Computed values

We ran r2SCAN+SOC on ScPt5P [P4/mmm] and found that its density of states N(E) averaged over approximately E_F ± 0.4 eV is 0.223 states/eV per atom. We ran MS-PBEl on a neutral Ti vacancy (next to 8 Ti and 4 Zn) in Ti4Zn [I4/mmm] (25-atom cell) and found that its density of states N(E) averaged over approximately E_F ± 0.4 eV is 1.133 states/eV per atom.